Simulation summary

With VASP (HSE06 single points, Freysoldt), we obtain for the complex of 3-fold coordinated F with an adjacent Ti atom in the polar HfO2 polymorph at a chemical potential offset Δμ(O) = −4 eV (remark: Fermi level 2 eV below the conduction edge) a defect formation energy of -1.19 eV. Calculations on threefold vacancy beside La in ZrO2 at Δμ(O) = −4 eV with VASP (PBEsol, Makov-Payne) (remark: Fermi level 2 eV below the conduction edge) yield a defect formation energy of 1.16 eV.